Calculated properties

r2SCAN gives Al3HfNiRu2Zr2 in Amm2, #38 an average interband contribution to Im(ε) in the 800–2500 nm range of 40.
r2SCAN predicts that CS3Sc8Te3 in R-3m, #166 has an average interband contribution to Im(ε) in the 800–2500 nm range of 21.
r2SCAN gives NdRhSi2 in Cmcm, #63 an average interband contribution to Im(ε) in the 800–2500 nm range of 24.
r2SCAN predicts that Ni2Pt3Au in P4/mmm has an average interband contribution to Im(ε) in the 800–2500 nm range of 48.
r2SCAN predicts that GaIrNiV in I-4m2, #119 has an average interband contribution to Im(ε) in the 800–2500 nm range of 37.
r2SCAN predicts that GePt3Si4Y2 in P-4m2, #115 has an average interband contribution to Im(ε) in the 800–2500 nm range of 31.
r2SCAN gives InNbTa2 in P4/mmm, #123 an average interband contribution to Im(ε) in the 800–2500 nm range of 30.
r2SCAN predicts that Al5Si in Cmmm, #65 has an average interband contribution to Im(ε) in the 800–2500 nm range of 77.
r2SCAN gives CoIr2Ni in C2/m, #12 an average interband contribution to Im(ε) in the 800–2500 nm range of 66.
r2SCAN predicts that RhSiY in P21/c, #14 has an average interband contribution to Im(ε) in the 800–2500 nm range of 27.
r2SCAN predicts that CGa2Mo2 in P63/mmc, #194 has an average interband contribution to Im(ε) in the 800–2500 nm range of 18.
r2SCAN gives Ag2Ca3Sn in P-3m1, #164 an average interband contribution to Im(ε) in the 800–2500 nm range of 39.